methylated amorphous SiO2 with 2.8 Si-CH3/nm² and 1.4 OH/nm² (model of SiOCH), reaction EtOH → OEt* + H* (by O-H scission, opening one of the surface's Si-O bonds; EtOH = ethanol), 1.45 nm² supercell, gas pressure 10 Pa
functional: transition-state theory on rev-vdW-DF2//r²SCAN+rVV10
remark: this method missed its lab check on sticking probabilities; one patch of a glass that a learned potential made; the slab may have a lower form
activation energy of the reaction from the adsorbed state, from the local Arrhenius slope at 250 °C: 0.86 eV
decadic logarithm of the rate coefficient in s⁻¹ for reaction out of the adsorbed state at 250 °C: 3.4
log10 of the backward rate constant (s⁻¹) at 250 °C: 5.1
log10 of the one-way (forward) rate per site in s⁻¹ at 250 °C, with no reverse reaction: -2.7